Calculated properties

- AlInN2 (Pmc21): HSE06@PBE theoretical minimum direct band gap 2.517 eV [lab value: Al0.5In0.5N (alloy, wurtzite, P63mc): optical gap 2.56 eV (film, sputtered on sapphire, degenerate n-type 10^20-10^21 cm-3, Burstein-Moss shifted)]
- Pb2K2Se5 (C2/c): DFT-LDA theoretical minimum direct band gap 1.088 eV
- GeSnO3 (Amm2): GW (G0W0@PBE) theoretical minimum direct band gap 3.213 eV
- 3C-carborundum, (001)-plane biaxial strain: +2%, cell clamped out of plane: HSE06@PBE theoretical minimum direct band gap 5.679 eV [lab value: unstrained SiC (3C, F-43m): smallest direct gap 6.0 eV (298 K)]
- InGa3P3As (Cm), -1% biaxial strain in the (001) plane: HSE06@PBE theoretical minimum direct band gap 1.795 eV
- loellingite iron diarsenide: GW (G0W0@PBEsol) theoretical minimum direct band gap 0.642 eV
- GaIn5As6 (Cm): HSEsol theoretical minimum direct band gap 0.166 eV
- MoSeTe, 2D slab, +1.2% equibiaxial in-plane strain: r2SCAN meta-GGA theoretical minimum direct band gap 1.225 eV
- ZrPtGe (F-43m): HSE06 hybrid DFT theoretical minimum direct band gap 2.485 eV
- Au3AgO2 (R-3m): DFT-LDA theoretical minimum direct band gap 1.042 eV
- AlSc3Zn2O8 (R-3m), in the unit cell of Zn2Ga3AlO8: mBJ theoretical minimum direct band gap 5.174 eV
- Ga3PAs2 (P3m1), shear strain of +1.12% between the [1-100] and [0001] directions: DFT (PBEsol) theoretical minimum direct band gap 0.737 eV
- zinc-blende SiGe (F-43m), -0.75% biaxial strain in the (001) plane: GW (G0W0@PBE) theoretical minimum direct band gap 2.405 eV
- GaSrGeH (P3m1), +2% isotropic strain within the (10-10) plane: DFT (PBEsol) theoretical minimum direct band gap 0.208 eV
- Al2PAs (R3m), -0.5% isotropic strain within the (0001) plane: HSE06@PBE theoretical minimum direct band gap 2.984 eV
- Ga4AsP3 (P-43m), +1.2% strain applied along the [110] axis: DFT-LDA theoretical minimum direct band gap 0.930 eV